Computed values

Formula, Symmetry, Case, Method, Remark, Ω_rel at q = 0 [Å3], "Formation energy sensitivity to equibiaxial tensile strain in the (001) plane for the defect with charge 0, ∂E_form/∂ε [meV/%]", "Rate of change of the formation energy with uniaxial-stress tensile strain along [100], q = 0, lowest value over orientations [meV/%]", "dE_f/dε for uniaxial stress ∥ [100] (ε > 0 in tension, q = 0, max. over orientations) [meV/%]"
4H-SiC, "P6_3mc, no. 186", "vanadium substituting for Si paired with Mg substituting for Si, in its lowest form at each charge", HSE06, not checked against measurements, 9.3, -251, -153, -72